First-principles data

Q: What does r2SCAN+rVV10 give for an O dangling bond (backed by two Hf) with F in place of the O near the interface of amorphous HfO2 on monolayer MoS2 (within non-crystalline HfO2, 1.2 Å from interface no. 2) (remark: one site in one model; shallow levels aren't counted)?
A: The stable charge state q for all Fermi levels in the gap of the MoS2 monolayer is 0.00 e.

Q: What does HISS give for Cl replacing a dangling-bond O with a single Al back bond near the interface between amorphous Al2O3 and monolayer MoS2 (within non-crystalline Al2O3, 0.3 Å from interface no. 2) (remark: one site in one model; shallow levels aren't counted; includes a wider rearrangement of the stack)?
A: The stable charge state q for all Fermi levels in the gap of the MoS2 monolayer is 0.00 e.

Q: What does r2SCAN+rVV10 give for S on O's site near the interface of amorphous SiO2 on monolayer MoS2 (4.1 Å into the amorphous SiO2 from interface 2, at a site bonded to 2 Si) (remark: one site in one model; shallow levels aren't counted)?
A: The stable charge state q for all Fermi levels in the gap of the MoS2 monolayer is 0.00 e.